Simulation summary

Task: estimate the DFT-HSE06 result for an O vacancy near the interface of amorphous La2O3 on amorphous SiO2 (6.0 Å into the amorphous SiO2 from interface 1, at a site bonded to 2 Si) (remark: one site in one model).
Answer: M_tot (spin) for charge state -2 0.00 Bohr magnetons and closest Si–Si distance across the vacancy at charge -2 5.28 Å

Q: What does DFT-HSE06 give for dangling bond on a Si atom bonded to three Si, with added OH, near the interface of Al2O3 on Si(001) (0.6 Å from the bottom Al2O3/Si(001) interface (interface 2), on the Si side) (remark: one site in one model; its depth differs with its charge)?
A: The M_tot (spin) for charge state 0 is 0.00 Bohr magnetons.

Q: What does DFT-HSE06 give for an O vacancy with added 2 H near the interface of monoclinic HfO2(001) on amorphous SiO2 (5.9 Å into the monoclinic HfO2 from interface 1) (remark: one site in one model; its depth differs with its charge)?
A: The M_tot (spin) for charge state -2 is 0.00 Bohr magnetons.

Task: estimate the DFT-HSE06 result for the Si_2Ge≡Ge• dangling bond with added F, near the SiO2/relaxed Si0.5Ge0.5(001) interface (1.4 Å from interface 1 on the Si0.5Ge0.5 side) (remark: one site in one model).
Answer: M_tot (spin) for charge state 0 0.00 Bohr magnetons, shortest bond length of the F atom, to Ge, charge state 0 1.758 Å and intrinsic atomic orbital charge, F atom, q = 0 -0.53 e

Task: estimate the DFT-HSE06 result for H-decorated B_Si near the (001) Si–SiO2 interface (0.6 angstroms inside the silicon from interface 1) (remark: one site in one model).
Answer: M_tot (spin) for charge state 0 0.00 Bohr magnetons

Q: What does DFT-HSE06 give for one Al adatom on the S-terminated face of free-standing Janus MoSSe monolayer (2H phase) (remark: such sites, shapes and spins missed their lab check)?
A: The overall spin moment when the charge is +1 is 0.0 Bohr magnetons, the minimum Al–S distance for defect charge +1 is 2.65 Å, the height of the Al atom above the outermost atomic plane (q = +1) is 1.87 Å, the net atomic charge of Al from Bader analysis, charge state +1 is 0.97 e, the overall spin moment when the charge is 0 is 1 Bohr magnetons and the minimum Al–S distance for defect charge 0 is 2.54 Å.

Q: What does DFT-HSE06 give for V_O + H near the interface of o-Hf0.5Zr0.5O2(100) on amorphous SiO2 (1.8 Å from interface 2, on the orthorhombic Hf0.5Zr0.5O2 side) (remark: one site in one model)?
A: The M_tot (spin) for charge state +1 is 0.00 Bohr magnetons, the shortest bond length of the H atom, to Hf, charge state +1 is 2.033 Å and the intrinsic atomic orbital charge, H atom, q = +1 is -0.34 e.

Task: estimate the DFT-HSE06 result for a Si dangling bond (backed by three C) with added O near the interface of SiO2 on the polar faces of 4H-SiC (model 3) (0.7 Å into the 4H-SiC from interface 1, the Si face, (0001), of 4H-SiC against SiO2) (remark: one site in one model).
Answer: M_tot (spin) for charge state 0 1 Bohr magnetons, shortest bond length of the O atom, to Si, charge state 0 1.646 Å, intrinsic atomic orbital charge, O atom, q = 0 -0.52 e and largest local magnetic moment by Hirshfeld analysis, on O, charge state 0 0.79 Bohr magnetons

Q: What does DFT-HSE06 give for V_In–2H complex near the interface of a-HfO2 on a-In2O3 (depth in a-In2O3 = 3.0 Å, relative to interface 1) (remark: one site in one model; a broken-symmetry spin state)?
A: The M_tot (spin) for charge state +4 is 1 Bohr magnetons and the largest local magnetic moment by Hirshfeld analysis, on O, charge state +4 is 0.95 Bohr magnetons.

Q: What does DFT-HSE06 give for an O vacancy near the interface of HfO2/SiO2 on Si(001) (model 2) (2.0 Å inside the amorphous HfO2 layer from interface 3 (second SiO2/HfO2 boundary), 3 Hf neighbours bonded) (remark: one site in one model)?
A: The M_tot (spin) for charge state +1 is 1 Bohr magnetons, the closest Hf–Hf distance across the vacancy at charge +1 is 3.54 Å and the largest local magnetic moment by Hirshfeld analysis, on Hf, charge state +1 is 0.38 Bohr magnetons.

Task: estimate the DFT-HSE06 result for H_i (intralayer) in free-standing monolayer 1T-PtS2 (remark: the same atoms are lower as another defect; such sites, shapes and spins missed their lab check).
Answer: overall spin moment when the charge is -1 0.0 Bohr magnetons, minimum H–S distance for defect charge -1 1.37 Å and net atomic charge of H from Bader analysis, charge state -1 0.12 e

Task: estimate the DFT-HSE06 result for V_O near the a-HfO2/a-Al2O3 interface (5.5 Å deep in the a-HfO2 layer measured from interface 1, bonded to 3 Hf) (remark: one site in one model).
Answer: M_tot (spin) for charge state +2 0.00 Bohr magnetons and closest Hf–Hf distance across the vacancy at charge +2 3.86 Å

Task: estimate the DFT-HSE06 result for (V_O + N) near the interface of GaN(1-100) with overlying SiO2 (depth in a-SiO2 = 0.7 Å, relative to interface 1) (remark: one site in one model; the defect moves or rebonds away from this site).
Answer: M_tot (spin) for charge state +2 1 Bohr magnetons, shortest bond length of the N atom, to O, charge state +2 1.348 Å, intrinsic atomic orbital charge, N atom, q = +2 -0.26 e and largest local magnetic moment by Hirshfeld analysis, on N, charge state +2 0.61 Bohr magnetons

Task: estimate the DFT-HSE06 result for V_O–2H complex near the interface of a-Al2O3 on a-SiO2 (depth in a-Al2O3 = 2.6 Å, relative to interface 1) (remark: one site in one model; the passivant doesn't stay bonded at the defect).
Answer: M_tot (spin) for charge state +3 1 Bohr magnetons and largest local magnetic moment by Hirshfeld analysis, on Al, charge state +3 0.48 Bohr magnetons

Task: estimate the DFT-HSE06 result for a Si vacancy near the interface of SiO2 on Si0.75Ge0.25(110) strained to Si (6.7 Å into the Si0.75Ge0.25 from interface 1, at a site bonded to 2 Ge + 2 Si) (remark: one site in one model).
Answer: M_tot (spin) for charge state +1 1 Bohr magnetons, shortest Si-Ge internuclear distance across the vacancy with the defect in charge state +1 2.99 Å and largest local magnetic moment by Hirshfeld analysis, on Si, charge state +1 0.48 Bohr magnetons

Task: estimate the DFT-r2SCAN result for an interstitial Y solute atom in amorphous Si:H with c_H = 10 at.% (charge state 0, ground-state site in each structural model, averaged over models) (remark: a learned potential made the glass; charge or spin leaves the guest in some cells).
Answer: total spin moment of the cell 1 Bohr magnetons

Q: What does DFT-HSE06 give for Si_i near the SiO2/Si3N4 interface (1.8 Å into the amorphous SiO2 from interface 1, bonded to 1 N + 2 O + 1 Si at charge +2, bonded to 2 O + 2 Si at charge 0) (remark: one site in one model; the defect moves or rebonds away from this site)?
A: The M_tot (spin) for charge state 0 is 0.00 Bohr magnetons, the shortest bond length of the Si atom, to O, charge state 0 is 1.612 Å and the intrinsic atomic orbital charge, Si atom, q = 0 is 0.79 e.

Task: estimate the HSE06+D3(BJ) result for chlorine at the site of an oxygen dangling bond backed by one Hf near the a-HfO2/ML WS2 interface (depth in a-HfO2 = 2.0 Å, relative to interface 1) (remark: one site in one model).
Answer: M_tot (spin) for charge state 0 0.00 Bohr magnetons, shortest bond length of the Cl atom, to Hf, charge state 0 2.378 Å and intrinsic atomic orbital charge, Cl atom, q = 0 -0.39 e

Q: What does DFT-HSE06 give for near-interface In_Al in an a-Al2O3/a-InGa3Zn2O8 stack (4.8 Å deep in the a-Al2O3 layer measured from interface 2, bonded to 5 O) (remark: one site in one model)?
A: The M_tot (spin) for charge state 0 is 0.00 Bohr magnetons, the shortest bond length of the In atom, to O, charge state 0 is 2.018 Å and the intrinsic atomic orbital charge, In atom, q = 0 is 1.35 e.

Q: What does DFT-HSE06 give for an O-vacancy defect with SH added, near the a-SiO2/a-InGaZnO4 heterointerface (depth in a-InGaZnO4 = 0.8 Å, relative to interface 1) (remark: one site in one model; the passivant doesn't stay bonded at the defect)?
A: The M_tot (spin) for charge state +2 is 1 Bohr magnetons and the largest local magnetic moment by Hirshfeld analysis, on S, charge state +2 is 0.57 Bohr magnetons.

Task: estimate the DFT-HSE06 result for an O vacancy with added H near the interface of amorphous HfO2 on amorphous InGaZnO4 (2.0 Å into the amorphous InGaZnO4 from interface 2) (remark: one site in one model; the passivant doesn't stay bonded at the defect; its depth differs with its charge).
Answer: M_tot (spin) for charge state +2 1 Bohr magnetons, shortest bond length of the H atom, to O, charge state +2 0.987 Å, intrinsic atomic orbital charge, H atom, q = +2 0.38 e and largest local magnetic moment by Hirshfeld analysis, on In, charge state +2 0.35 Bohr magnetons

Q: What does rev-vdW-DF2 on r2SCAN+rVV10 geometries give for one O2 molecule on free-standing monolayer h-BN with a four-atom hole (one N and its three neighbours) whose 6 rim atoms each carry one H (at the transition state for passing through)?
A: The M_tot (spin) is 2 Bohr magnetons.

Task: estimate the DFT-HSE06 result for an O vacancy with added H and Cl near the interface of Si4O5N2 on Si(001) (0.3 Å into the amorphous Si4O5N2 from interface 1) (remark: one site in one model).
Answer: M_tot (spin) for charge state +2 0.00 Bohr magnetons

Task: estimate the RPBE-D3(0) on r2SCAN+rVV10 geometries result for one Cl atom on a free-standing trigonal-prismatic (1H) MoS2 monolayer with one upper-plane S atom exchanged for O (landed via the lower side).
Answer: M_tot (spin) 1 Bohr magnetons